With B2GP-PLYP-D3(BJ)//ωB97X-D3(BJ), we obtain for the gas-phase ion-pair formation e⁻ + BHEt → BH⁻ + C2H5⁺ + e⁻ (remark: not checked against measurements) a thermochemical onset at 0 K of 11.44 eV.
Calculations on the gas-phase dissociative electron attachment e⁻ + MoCl(OEt) → Mo(OEt) + Cl⁻ with ωB97M-V//ωB97X-D3(BJ) (remark: not checked against measurements) yield a thermochemical onset at 0 K of 0.78 eV.
Calculations on the gas-phase dissociative ionization e⁻ + dmp → CH2NMe2 + C2H4⁺ + 2 e⁻ (parent molecule: 3-dimethylaminopropyl radical) with ωB97M-V//ωB97X-D3(BJ) (remark: not checked against measurements) yield a thermochemical onset at 0 K of 10.83 eV.
Calculations on the gas-phase dissociative ionization e⁻ + Te(SiMe3)F → TeF⁺ + SiMe3 + 2 e⁻ with CCSD(T)//ωB97X-D3(BJ) (remark: not checked against measurements) yield a thermochemical onset at 0 K of 11.93 eV.
With B2GP-PLYP-D3(BJ)//ωB97X-D3(BJ), we obtain for the gas-phase ion-pair formation e⁻ + GaH(NMe2) → Ga(NMe2)⁺ + H⁻ + e⁻ (remark: not checked against measurements) a thermochemical onset at 0 K of 8.17 eV.
Calculations on electron-impact cracking of Nb(OH)2 gas to Nb(OH)⁺ + OH + 2e⁻ with PBE0-D3(BJ)//ωB97X-D3(BJ) (remark: not checked against measurements) yield a thermochemical onset at 0 K of 11.97 eV.
Calculations on the gas-phase dissociative ionization e⁻ + APTES → CH3CH2OSi(OCH2CH3)CH2CH2CH2NH2⁺ (rearranged) + OEt + 2 e⁻ (parent molecule: (3-aminopropyl)triethoxysilane) with r2SCAN-D4//ωB97X-D3(BJ) (remark: not checked against measurements; a structure keeps a stray imaginary mode) yield a thermochemical onset at 0 K of 8.60 eV.
Calculations on the ZrBr2 + Br⁻ channel of DEA to gaseous ZrBr3 with ωB97M-V//ωB97X-D3(BJ) (remark: not checked against measurements) yield a thermochemical onset at 0 K of 1.25 eV.